Simulation summary

We ran r²SCAN on Nb6VW5 (Immm) and found that its volume is 16.7 Å³/atom.
When Ba3Al10GeO20 (C2/m) is calculated with r²SCAN, the mean Bader basin volume (Ba) is 23.5 Å³, the mean Bader basin volume (Al) is 3.5 Å³, the mean Bader basin volume (Ge) is 6.0 Å³ and the mean Bader basin volume (O) is 15.3 Å³.